Simulation summary

* ordered Al1.5Ga0.5S2Te (Cm): PET-OMAD-S (machine-learned potential) formation energy -0.78 eV per atom
* PbVO2 (R-3m), [1-100] axis strained uniaxially by +1%: CHGNet 0.3.0 (machine-learned potential) lowest optical phonon at the zone centre (negative if imaginary) -43.89 cm⁻¹
* MgSc2O4 (R3m): rigid-ion Morse (force field) (remark: without LO-TO splitting) highest zone-center phonon 867 cm⁻¹
* ScBrI2 (C2/m): HSE06+D3 theoretical smallest direct gap 2.269 eV
* LiNbO3-type PbNiO3: r2SCAN (remark: doubtful: the cells may be in different spin or electronic states, so their differences needn't come from the stated change) volume 11.0 Å³ per atom
* ordered Cs0.5Rb0.5CuBr0.5Cl1.5 (Cm): PBEsol elastic Debye temperature 170.6 K
* Sr2LaNbO6 (Fm-3m): PBEsol theoretical smallest direct gap 3.120 eV
* CuLuOS (R-3m): MACE-MPA-0 (machine-learned potential) shear modulus (Hill average) 61.02 GPa, Young's modulus (Hill average) 156.0 GPa, elastic constant C11 203.4 GPa, elastic constant C12 91.27 GPa, elastic constant C13 66.34 GPa, elastic constant C33 201.6 GPa
* BaSnWO6 (P312): DD-RSH-CAM theoretical band gap 5.39 eV
* ordered Mg0.5Hg0.5Se0.5Te0.5 (R3m): r2SCAN electron effective mass 0.08 electron masses
* ZnCd3Mg2Te6 (P-4m2): PET-MAD-S 1.6 (machine-learned potential) lowest optical phonon at the zone centre (negative if imaginary) 26.98 cm⁻¹, mean lattice thermal conductivity at 300 K 5.296 W/(m K), lattice thermal conductivity across the c axis at 300 K 5.829 W/(m K), lattice thermal conductivity along the c axis at 300 K 4.230 W/(m K), mean lattice thermal conductivity at 300 K with a single isotope of each element 5.424 W/(m K)
* InLi2RbBr6 (R-3): PBEsol static dielectric constant 7.1